DFT results

[r²SCAN] Mg2Rh3In in Cmmm, -1.5% uniaxial strain along [100]: density of electronic states g(E) within roughly 0.2 eV on either side of the Fermi level = 0.371 states/eV per atom, strain-induced change in total energy = 2.127 meV atom⁻¹, uniaxial normal stress (compression negative) = -2.982 GPa